Computed values

the study of a defect (r2SCAN, against HSE06's band edges) gives interstitial H in Mg3N2 (space group Ia-3) a defect formation energy E_f (EF at midgap, most favorable chemical potentials) of 0.40 eV.
the study of a defect (r2SCAN, against HSE06's band edges) predicts that a H interstitial in YCu2ScTe2Se2 (space group R3m, No. 160) has a defect formation energy E_f (EF at midgap, most favorable chemical potentials) of 1.34 eV.
the study of a defect (r2SCAN+rVV10, against HSE06's band edges) gives a H interstitial in Ca2ZnAs2 (space group Cmc21, No. 36) a defect formation energy E_f (EF at midgap, most favorable chemical potentials) of 1.28 eV.
the study of a defect (r2SCAN+rVV10, against HSE06's band edges) predicts that a N atom occupying a C lattice site in Ba2C3 (space group C2/m, No. 12) has a defect formation energy E_f (EF at midgap, most favorable chemical potentials) of -0.20 eV.
the study of a defect (r2SCAN, against HSE06's band edges) gives a N atom occupying an O lattice site in La2Pt2O5 (space group P42/m, No. 84) a defect formation energy E_f (EF at midgap, most favorable chemical potentials) of 2.58 eV.
the study of a defect (r2SCAN+rVV10, against HSE06's band edges) gives a Cl interstitial in MgAl2SiO6 (space group R3, No. 146) a defect formation energy E_f (EF at midgap, most favorable chemical potentials) of 10.26 eV and an E_f(Cl_i) at EF = E_VBM + Eg/2 with μ_Cl at its elemental value of 9.06 eV.
the study of a defect (r2SCAN, against HSE06's band edges) predicts that interstitial Au in geikielite (MgTiO3) (space group R-3) has a defect formation energy E_f (EF at midgap, most favorable chemical potentials) of 5.85 eV and an E_f(Au_i) at EF = E_VBM + Eg/2 with μ_Au at its elemental value of 5.85 eV.
the study of a defect (r2SCAN, against HSE06's band edges) gives a H interstitial in calcium ferrite-type CaAl2O4 a defect formation energy E_f (EF at midgap, most favorable chemical potentials) of 1.89 eV.
the study of a defect (r2SCAN+rVV10, against HSE06's band edges, with one trapped carrier's self-interaction removed) gives a S atom occupying a Cl lattice site in Tl3CdICl4 (space group C2/m, No. 12) a defect formation energy E_f (EF at midgap, most favorable chemical potentials) of 0.15 eV.
the study of a defect (r2SCAN+rVV10, against HSE06's band edges) predicts that an Al atom occupying a Si lattice site in orthorhombic silicon disulfide has a defect formation energy E_f (EF at midgap, most favorable chemical potentials) of 0.26 eV.
the study of a defect (r2SCAN, against HSE06's band edges) gives an As atom occupying a Se lattice site in LuAgSe2 (space group Pnma, No. 62) a defect formation energy E_f (EF at midgap, most favorable chemical potentials) of 1.00 eV.
the study of a defect (r2SCAN+rVV10, against HSE06's band edges) predicts that a H interstitial in CdBe3Te4 (space group P-43m, No. 215) has a defect formation energy E_f (EF at midgap, most favorable chemical potentials) of 1.42 eV.
the study of a defect (r2SCAN+rVV10, against HSE06's band edges) gives interstitial H in NaSiB3 (space group R-3m) a defect formation energy E_f (EF at midgap, most favorable chemical potentials) of 2.33 eV.
the study of a defect (r2SCAN, against HSE06's band edges, with one trapped carrier's self-interaction removed) gives a Li interstitial in ordered Hf0.25Zr0.75O2 (space group P-1, No. 2) a defect formation energy E_f (EF at midgap, most favorable chemical potentials) of -0.61 eV and an E_f(Li_i) at EF = E_VBM + Eg/2 with μ_Li at its elemental value of -1.22 eV.
the study of a defect (r2SCAN, against HSE06's band edges, with one trapped carrier's self-interaction removed) gives a K atom occupying a Ba lattice site in BaPbS2 (space group P21/c, No. 14) a defect formation energy E_f (EF at midgap, most favorable chemical potentials) of -0.24 eV.
the study of a defect (r2SCAN, against HSE06's band edges) predicts that a F atom occupying an O lattice site in Rb2BaO2 (space group P212121, No. 19) has a defect formation energy E_f (EF at midgap, most favorable chemical potentials) of 0.35 eV.
the study of a defect (r2SCAN+rVV10, against HSE06's band edges) predicts that a Cl atom occupying a S lattice site in Ag12Ti5SnS18 (space group P3, No. 143) has a defect formation energy E_f (EF at midgap, most favorable chemical potentials) of 0.14 eV.
the study of a defect (r2SCAN+rVV10, against HSE06's band edges, with one trapped carrier's self-interaction removed) predicts that a Ge atom occupying an As lattice site in B5As3S3 (space group Pna21, No. 33) has a defect formation energy E_f (EF at midgap, most favorable chemical potentials) of 0.94 eV.
the study of a defect (r2SCAN, against HSE06's band edges) gives interstitial H in PdSiSe (space group Pca21) a defect formation energy E_f (EF at midgap, most favorable chemical potentials) of 1.06 eV.
the study of a defect (r2SCAN, against HSE06's band edges) gives interstitial H in CuTaS3 (space group Pnma) a defect formation energy E_f (EF at midgap, most favorable chemical potentials) of 1.01 eV.
the study of a defect (r2SCAN, against HSE06's band edges) predicts that a H interstitial in indium(I) iodide (space group Cmcm, No. 63) has a defect formation energy E_f (EF at midgap, most favorable chemical potentials) of 1.64 eV.
the study of a defect (r2SCAN, against HSE06's band edges) gives a H interstitial in SrIn2P2 (space group R-3m, No. 166) a defect formation energy E_f (EF at midgap, most favorable chemical potentials) of 1.60 eV.
the study of a defect (r2SCAN, against HSE06's band edges, with one trapped carrier's self-interaction removed) predicts that P on Te's site in MgBeTe2 (space group I-42d) has a defect formation energy E_f (EF at midgap, most favorable chemical potentials) of 0.65 eV.
the study of a defect (r2SCAN+rVV10, against HSE06's band edges) predicts that a H interstitial in AsSe2 (space group C2/m, No. 12) has a defect formation energy E_f (EF at midgap, most favorable chemical potentials) of 1.25 eV.
the study of a defect (r2SCAN, against HSE06's band edges) predicts that a H interstitial in AgAl5Se5S3 (space group P-43m, No. 215) has a defect formation energy E_f (EF at midgap, most favorable chemical potentials) of 1.63 eV.
the study of a defect (r2SCAN, against HSE06's band edges, with one trapped carrier's self-interaction removed) predicts that a N atom occupying an O lattice site in ordered Mg0.8Zn0.2O (space group I4/m, No. 87) has a defect formation energy E_f (EF at midgap, most favorable chemical potentials) of 2.56 eV.
the study of a defect (r2SCAN, against HSE06's band edges) predicts that a Cl interstitial in γ-bismuth tungstate has a defect formation energy E_f (EF at midgap, most favorable chemical potentials) of 3.70 eV and an E_f(Cl_i) at EF = E_VBM + Eg/2 with μ_Cl at its elemental value of 2.50 eV.
the study of a defect (r2SCAN, against HSE06's band edges, with one trapped carrier's self-interaction removed) gives interstitial Cu in Mg2ZrO4 (space group P4122) a defect formation energy E_f (EF at midgap, most favorable chemical potentials) of 2.44 eV and an E_f(Cu_i) at EF = E_VBM + Eg/2 with μ_Cu at its elemental value of 2.44 eV.
the study of a defect (r2SCAN, against HSE06's band edges, with one trapped carrier's self-interaction removed) predicts that interstitial Na in BaLaRhTiO6 (space group P21/m) has a defect formation energy E_f (EF at midgap, most favorable chemical potentials) of 4.19 eV and an E_f(Na_i) at EF = E_VBM + Eg/2 with μ_Na at its elemental value of 2.51 eV.
the study of a defect (r2SCAN+rVV10, against HSE06's band edges) predicts that a H interstitial in Mo3Sb5Te2 (space group I4/mmm, No. 139) has a defect formation energy E_f (EF at midgap, most favorable chemical potentials) of 1.52 eV.
the study of a defect (r2SCAN+rVV10, against HSE06's band edges) gives a H interstitial in Zn3BeTe4 (space group P3m1, No. 156) a defect formation energy E_f (EF at midgap, most favorable chemical potentials) of 0.91 eV.
the study of a defect (r2SCAN+rVV10, against HSE06's band edges) predicts that Be on Ga's site in Be2GaAlSbAsTe2 (space group R3m) has a defect formation energy E_f (EF at midgap, most favorable chemical potentials) of -0.56 eV.